DFT results

crystal, functional, remark, migration barrier of the Si interstitial or interstitialcy (along [001]) [eV], migration barrier of the Si interstitial or interstitialcy (along [1-30]) [eV]
GB diffusion of Si in bcc Mo (along the Σ5(310)[001] STGB), RPBE, the same calculation in r2SCAN missed its lab check, 1.58, 1.58